DFT results

CuLaO$_3$ in R$\bar{3}$c, #167, substitutional radium impurity at the lanthanum site (Ra$_{La}$), x_Ra = 25% by BEEF-vdW → average DOS within approximately ±0.4 eV of the Fermi level 0.391 states/eV per atom
Sr4SbBr5 in C2/m, (010) surface, 6.9 Å film by PBEsol → E$_{surf}$ 0.43 J/m2